First-principles data

Crystal & Space group & Functional & Result \\
\hline
NaSc(BH₄)₄ & Cmcm, no. 63 & r²SCAN & principal EFG component Vzz at the Na site -0.82 ×10²¹ V/m²; asymmetry parameter of the electric field gradient at Na 0.50; magnitude of the Na quadrupole coupling constant 2.07 MHz; highest pure quadrupole resonance frequency of sodium 1.08 MHz; principal EFG component Vzz at the Sc site 0.43 ×10²¹ V/m²; asymmetry parameter of the electric field gradient at Sc 0.03 \\
RbNaTiF₆ & P312, no. 149 & r²SCAN & principal EFG component Vzz at the F site 4.60 ×10²¹ V/m²; asymmetry parameter of the electric field gradient at F 0.11 \\
Lu3TlC & Pm-3m & r²SCAN & real dielectric function ε1(633 nm) 9.6; imaginary part of the dielectric function at 633 nm 20 \\
ordered Ba₀.₅Sr₀.₅Ag₂ & Immm, no. 71 & r²SCAN & absorption cross section per unit volume of a small sphere in water from 400 to 700 nm 33 μm²/μm³; absorption cross section per unit volume of a small sphere in water from 700 to 1350 nm 8.0 μm²/μm³ \\
Ir₂CuZn₃ & Cmmm, no. 65 & r²SCAN & absorption cross section per unit volume of a small sphere in water from 400 to 700 nm 17 μm²/μm³; absorption cross section per unit volume of a small sphere in water from 700 to 1350 nm 4.8 μm²/μm³ \\
NdCdTl & P6₃/mmc, no. 194 & r²SCAN & average Bader volume per Nd atom 23.3 Å^3; average Bader volume per Cd atom 25.2 Å^3; average Bader volume per Tl atom 32.1 Å^3 \\
CsMoHP2O9 & P21/c & r²SCAN & bulk modulus K 21 GPa \\
Ce₆Mg₂₃Sn & Fm3̄m, no. 225 & r²SCAN & magnetic moment 0.09 μ_B/atom \\
MgInBi & Pnma & r2SCAN+rVV10 & bare intraband plasma frequency ħω_p 3.38 eV; unscreened plasma energy (minimum over polarisation directions) 3.02 eV; ħω of the lowest plasmon 11.83 eV; plasmonic figure of merit −ε′/ε″ at 633 nm 0.17; solar absorptance of an opaque sample 36 %; T_lum (film thickness 10 nm) 17 % \\
Sc₂Te₃ & Immm, no. 71 & r2SCAN+rVV10 & conduction-band effective mass along a 0.23 m0; electron effective mass along c 0.45 m0; me*[010] 1.0 m0 \\
Sc₂Au₂In & P4/mbm, no. 127 & r²SCAN & DOS at the Fermi level 0.46 per eV per atom \\
TiSn2O4 & P42/mbc & r²SCAN & effective mass of electrons in the (001) plane 3.6 m0; electron effective mass along c 1.1 m0 \\
Cu₂AuAsSe₄ & I4̄2m, no. 121 & r²SCAN & spectral position of the reflectivity minimum 400 nm; minimum reflectance of the dip 31 % \\
Rb₂Cu₃ZnF₁₂ & R3̄m, no. 166 & r²SCAN & orbital-resolved DOS at EF for Cu 3d (eV⁻¹ per Cu atom) 0.93; orbital-resolved DOS at EF for Zn 3d (eV⁻¹ per Zn atom) 0.004; orbital-resolved DOS at EF for F 2p (eV⁻¹ per F atom) 0.12 \\
Bi2In3S7 & Cmc21 & r2SCAN+rVV10 & bulk modulus K 60 GPa \\
La₂AgIn₃ & Cm, no. 8 & r²SCAN & magnetic moment 0.07 μ_B/atom \\